Task: estimate the GGA-PBEsol result for VMnIr2 [P4/mmm, no. 123] (remark: doubtful).
Answer: density of states within about 0.4 eV of the Fermi level 0.838 states/eV per atom, spin polarisation near the Fermi level -25.37 % and largest spin moment on one atom 2.077 μB

Q: What does GGA-PBEsol give for Ta substituting for Ca in SrCaRh2Ge2 [P4mm] (1 in 4)?
A: The density of states within about 0.4 eV of the Fermi level is 0.547 states/eV per atom.

Q: What does WC give for NaCl-type InTe?
A: The density of states within about 0.4 eV of the Fermi level is 0.456 states/eV per atom.

Task: estimate the r2SCAN+SOC result for Mg replacing Li (Mg_Li) in LiIrPb2O6 [R3, no. 146] (sublattice concentration 1/4).
Answer: density of states within about 0.4 eV of the Fermi level 0.352 states/eV per atom

Task: estimate the SG4 result for Si replacing C (Si_C) (site 2 of 2) in W4C3 [I4/mmm, no. 139] (sublattice concentration 1/15).
Answer: density of states within about 0.4 eV of the Fermi level 0.421 states/eV per atom

Task: estimate the revTPSS result for Zn2Se3O [Pn-3m].
Answer: density of states within about 0.4 eV of the Fermi level 0.661 states/eV per atom

Q: What does r2SCAN+D3(BJ)-ATM give for Ta2W2VC5 [I4/mmm, no. 139]?
A: The density of states within about 0.4 eV of the Fermi level is 0.461 states/eV per atom.

Task: estimate the EV93 result for Sb substituting for Sn in Rh4Zn2SnSi [P4/mmm] (1 in 4).
Answer: density of states within about 0.4 eV of the Fermi level 0.325 states/eV per atom

Q: What does GGA-PBEsol give for HfZrCS [R3m, no. 160]?
A: The density of states within about 0.4 eV of the Fermi level is 0.166 states/eV per atom.

Task: estimate the HSE result for Ta replacing Sc (Ta_Sc) in ScZrGa4 [Imm2, no. 44] (x_Ta = 12.5%).
Answer: density of states within about 0.4 eV of the Fermi level 0.282 states/eV per atom

Task: estimate the r²SCAN result for Ag9PdCu6 [R3m, no. 160] (mid pair) (remark: doubtful).
Answer: density of states within about 0.4 eV of the Fermi level 0.249 states/eV per atom

Task: estimate the r²SCAN result for W replacing Sc (W_Sc) in ScZrRuIr [F-43m, no. 216] (sublattice concentration 1/8).
Answer: density of states within about 0.4 eV of the Fermi level 0.585 states/eV per atom

Task: estimate the GGA-PBEsol result for Ta3Cr [Fm-3m, no. 225].
Answer: density of states within about 0.4 eV of the Fermi level 1.190 states/eV per atom

Q: What does r2SCAN+rVV10 give for La replacing vanadium (La_V) in VPd3 [Pm-3m, no. 221] (sublattice concentration 1/8)?
A: The density of states within about 0.4 eV of the Fermi level is 0.781 states/eV per atom, the spin polarisation near the Fermi level is 57.85 % and the largest spin moment on one atom is 1.745 μB.

Q: What does BEEF-vdW give for NiCu [P63/mmc]?
A: The density of states within about 0.4 eV of the Fermi level is 1.097 states/eV per atom.

Q: What does optPBE-vdW give for a neutral vacancy on the Sr sublattice (V_Sr) in SrCu2Al3 [Cmcm, no. 63] (24-site supercell)?
A: The density of states within about 0.4 eV of the Fermi level is 0.321 states/eV per atom.

Q: What does GGA-PBEsol give for YPdGa2 [Cmcm, no. 63]?
A: The density of states within about 0.4 eV of the Fermi level is 0.424 states/eV per atom.

Task: estimate the GGA-PBEsol result for Nb replacing Ta (Nb_Ta) in a sheet of TaMoS2Te2 (sublattice concentration 1/6).
Answer: density of states within about 0.4 eV of the Fermi level 0.676 states/eV per atom

Task: estimate the GGA-PBEsol result for a neutral Al-on-Ti antisite in TiCu2Al [P2/m] (36-atom cell).
Answer: density of states within about 0.4 eV of the Fermi level 0.739 states/eV per atom

Q: What does HISS+SOC give for Ni3Si [Pm-3m, no. 221]?
A: The density of states within about 0.4 eV of the Fermi level is 0.392 states/eV per atom.

Task: estimate the DFT-LDA result for V2CuAl [P4/mmm, no. 123].
Answer: density of states within about 0.4 eV of the Fermi level 0.862 states/eV per atom

Task: estimate the GGA-PBEsol result for HfRhCuZn [F-43m, no. 216].
Answer: density of states within about 0.4 eV of the Fermi level 0.619 states/eV per atom

Task: estimate the r²SCAN result for Mg replacing Ti (Mg_Ti) in Ag2Ti2HfS6 [P-31m, no. 162] (x_Mg = 16.7%).
Answer: density of states within about 0.4 eV of the Fermi level 0.482 states/eV per atom

Q: What does BEEF-vdW give for neutral Ag on the Sn site (Ag_Sn) (site 1 of 3) in Sr2Ag3AlSn4 [P-4m2, no. 115] (30-site supercell)?
A: The density of states within about 0.4 eV of the Fermi level is 0.313 states/eV per atom.